Calculated properties

With GW (G0W0 from PBE), we obtain for Li6NBr3 (space group Fm-3m) (under an applied pressure of 12 GPa) a calculated VBM–CBM gap of 3.77 eV.
With GFN1-xTB (tight binding), we obtain for ordered Ga0.75Al0.25As (space group R3m) (+4.5% [1-100] uniaxial strain, lateral dimensions fixed) a total energy per atom referenced to zero strain of 13.87 meV per atom and a uniaxial normal stress (compression negative) of 4.051 GPa.